eta-Ti$_3$N$_2$ in R$\bar{3}$m, No. 166, (01$\bar{1}$2) face, outermost layer Ti, subsurface N, Ti and N by r2SCAN -> work function 3.3 eV
RuPSe in P2$_1$/c, No. 14, (001) face, outermost layer P, subsurface Se by r2SCAN -> work function 5.0 eV
SrCa$_2$Ag$_2$Al$_7$ in R$\bar{3}$m, No. 166, (10$\bar{1}$1) face, outermost layer a half layer of Sr, subsurface Al by r2SCAN -> work function 2.9 eV
MnFeAl$_4$ in P4/mmm, No. 123, (101) face, outermost layer 2 Al, subsurface MnFe by r2SCAN -> work function 4.3 eV
RhSbP in P2$_1$/c, No. 14, (001) face, outermost layer Sb, subsurface P by r2SCAN -> work function 4.8 eV
B2 IrGa, (111) face, outermost layer Ga, subsurface Ir by r2SCAN -> work function 4.8 eV
Y$_3$Ag$_2$Au in P4/mmm, No. 123, (100) face, outermost layer a half layer of Y, subsurface Ag$_2$Au by r2SCAN -> work function 3.2 eV
Ni$_5$Ge in C2/m, No. 12, (100) face, outermost layer NiGe, subsurface 2 Ni by r2SCAN -> work function 4.6 eV
LaRh$_2$Sn$_4$ in Pnma, No. 62, (100) face, outermost layer a half layer of La, subsurface Sn by r2SCAN -> work function 2.7 eV
Ti$_4$AlC$_3$ in P6$_3$/mmc, No. 194, (0001) face, outermost layer Ti, subsurface C by r2SCAN -> work function 4.7 eV
FeCo3Ga2 in P4/mmm, (001) surface, ending in half a plane of Ga over Co and Ga by r2SCAN -> work function 4.4 eV
La5Ru19P12 in P-62m, (21-30) surface, ending in LaP over Ru by r2SCAN -> work function 3.4 eV